First-principles data

Within r2SCAN, diffusion of Ti-site Mo via Ti vacancies in alpha-titanium (path: the lowest for long-range travel) (remark: a rival form or path lies close; the same calculation in PBEsol missed its lab check) is found to have a pressure derivative of the migration barrier, dE_m/dP of -1.7 Å3, a ∂E_m/∂ε_biax in the (001) plane, tensile strain positive of 52 meV/%, a min. dE_m/dε over orientations (uniaxial stress ∥ [100], tensile ε > 0) of 11 meV/% and a highest change in migration barrier per unit tensile strain over all orientations, uniaxial stress along [100] of 27 meV/%.